Calculated properties

| crystal | symmetry | case | method | remark | result |
|---|---|---|---|---|---|
| cubic Hf3N4 | - | manganese-on-hafnium substitution (MnHf), 1 of 12 replaced | vdW-DF2 | - | total spin moment ms of the cell 3.074 μ_B; largest atomic spin magnetic moment 3.150 μ_B |
| K3LiIrO4 | C2/c | neutral potassium vacancy (VK) (9-fold site), simulation box of 36 atoms | PBEsol | - | total spin moment ms of the cell 11 μ_B; largest atomic spin magnetic moment 1.153 μ_B |
| Ga2AlN3 | Cc | cadmium-on-aluminum substitution (CdAl), 1 of 6 replaced | r2SCAN | - | total spin moment ms of the cell 1 μ_B; largest atomic spin magnetic moment 0.190 μ_B |
| HgCoC4N4S4 | I-4 | boron-on-carbon substitution (BC), x_B = 12.5% | PBEsol+SOC | - | total spin moment ms of the cell 6.993 μ_B; largest atomic spin magnetic moment 2.607 μ_B; maximum magnitude of the site-projected orbital moment 0.130 μ_B |
| orthorhombic CuGeO3 | Pmma | bromine-on-oxygen substitution (BrO) (3-fold site), 1 of 18 replaced | r2SCAN+rVV10 | not the ground state | total spin moment ms of the cell 5 μ_B; largest atomic spin magnetic moment 0.710 μ_B |
| TaMoSe2Te2 | P3m1 | antimony-on-tellurium substitution (SbTe) (site 1 of 4), 1 of 12 replaced | r2SCAN+rVV10 | doubtful | total spin moment ms of the cell 5 μ_B; largest atomic spin magnetic moment 0.532 μ_B |
| HgCoC4N4Se4 | P1 | oxygen-on-nitrogen substitution (ON), 1 of 8 replaced | PBEsol | - | total spin moment ms of the cell 5 μ_B; largest atomic spin magnetic moment 2.195 μ_B |
| RbKAg2Te2 | P-3m1 | manganese-on-silver substitution (MnAg), 1 of 8 replaced | AM05 | doubtful: the moment doesn't fit the electron count, so bands are partly filled on this k-mesh | total spin moment ms of the cell 4.272 μ_B; largest atomic spin magnetic moment 3.970 μ_B |